With r2SCAN+D4, we obtain for trigonal GeSb4Te7 a shear modulus of 21 GPa and a Young's modulus of 52 GPa.
With r2SCAN+rVV10, we obtain for Cd5Se4S (space group Cmc2_1) a shear modulus of 14 GPa and a Young's modulus of 40 GPa.
With r2SCAN+rVV10, we obtain for Cs6SeI4 (space group R-3c) a shear modulus of 5 GPa and a Young's modulus of 14 GPa.
Calculations on Al4SbAs3 (space group P-43m) with GGA-PBEsol yield a shear modulus of 36 GPa and a Young's modulus of 92 GPa.
With r2SCAN meta-GGA, we obtain for BaSr2Al5 (space group P63/mmc) a shear modulus of 30 GPa and a Young's modulus of 72 GPa.
With r2SCAN meta-GGA, we obtain for TaGa2 (space group Cmmm) a shear modulus of 68 GPa and a Young's modulus of 176 GPa.
With r2SCAN+rVV10, we obtain for PtC4O2N2H10Cl2 (space group P-1) a shear modulus of 7 GPa and a Young's modulus of 19 GPa.
Calculations on ScTiSn (space group P4/nmm) with r2SCAN meta-GGA yield a shear modulus of 42 GPa and a Young's modulus of 108 GPa.
Calculations on KNdPdO3 (space group C2/m) with r2SCAN meta-GGA yield a shear modulus of 46 GPa and a Young's modulus of 117 GPa.
With r2SCAN+U, we obtain for Ca12Fe8Zr8Si3CO48 (space group I-4) a shear modulus of 65 GPa and a Young's modulus of 167 GPa.
Calculations on monoclinic CoGeO3 with r2SCAN meta-GGA yield a shear modulus of 57 GPa and a Young's modulus of 150 GPa.
With r2SCAN meta-GGA, we obtain for Cs2Ba2(CO3)3 (space group I2_13) a shear modulus of 15 GPa and a Young's modulus of 41 GPa.
Calculations on Ca5Ge3O11 (space group P-1) with r2SCAN+rVV10 yield a shear modulus of 41 GPa and a Young's modulus of 105 GPa.
Calculations on Co7Al3 (space group C2/m) with r2SCAN meta-GGA yield a shear modulus of 108 GPa and a Young's modulus of 270 GPa.
With r2SCAN meta-GGA, we obtain for Al7C3N3 (space group P6_3mc) a shear modulus of 125 GPa and a Young's modulus of 306 GPa.
Calculations on Sc3IrSi3 (space group Pnma) with r2SCAN meta-GGA yield a shear modulus of 87 GPa and a Young's modulus of 215 GPa.
With r2SCAN meta-GGA, we obtain for MnPd2Cu5 (space group Pbam) a shear modulus of 61 GPa and a Young's modulus of 161 GPa.
With r2SCAN+rVV10, we obtain for MnTa2Te6 (space group C2/m) a shear modulus of 19 GPa and a Young's modulus of 49 GPa.
With r2SCAN meta-GGA, we obtain for Gd2MgO4 (space group Pnma) a shear modulus of 57 GPa and a Young's modulus of 139 GPa.
With r2SCAN+rVV10, we obtain for La3SnTe2 (space group C2/c) a shear modulus of 31 GPa and a Young's modulus of 78 GPa.
With r2SCAN+rVV10, we obtain for O3-NaScO2 a shear modulus of 82 GPa and a Young's modulus of 200 GPa.
With r2SCAN+rVV10, we obtain for Zr6Co23 (space group Fm-3m) a shear modulus of 91 GPa and a Young's modulus of 234 GPa.
Calculations on Ag16Sn7MoSe16S8 (space group Pm) with r2SCAN+rVV10 yield a shear modulus of 11 GPa and a Young's modulus of 29 GPa.
With r2SCAN meta-GGA, we obtain for HfRu3B (space group Pm-3m) a shear modulus of 157 GPa and a Young's modulus of 392 GPa.
Calculations on Ca23Ge4TeO32 (space group Amm2) with r2SCAN meta-GGA yield a shear modulus of 68 GPa and a Young's modulus of 169 GPa.
Calculations on InGaN2 (space group Pna21) with r2SCAN meta-GGA yield a shear modulus of 80 GPa and a Young's modulus of 208 GPa.
With r2SCAN meta-GGA, we obtain for Ni6GaSi (space group Fm-3m) a shear modulus of 108 GPa and a Young's modulus of 279 GPa.
Calculations on Sm2Rh3Zn (space group R-3m) with r2SCAN meta-GGA yield a shear modulus of 43 GPa and a Young's modulus of 118 GPa.
With r2SCAN meta-GGA, we obtain for L12 TiPd3 (space group Pm-3m) a shear modulus of 93 GPa and a Young's modulus of 241 GPa.
With r2SCAN+D4, we obtain for CdZn7P8Se8S16 (space group C2) a shear modulus of 17 GPa and a Young's modulus of 42 GPa.
Calculations on Ba4Ag4Ge2Te9 (space group Pbam) with r2SCAN meta-GGA yield a shear modulus of 18 GPa and a Young's modulus of 45 GPa.
Calculations on In3SeS3 (space group I-43m) with r2SCAN meta-GGA yield a shear modulus of 28 GPa and a Young's modulus of 72 GPa.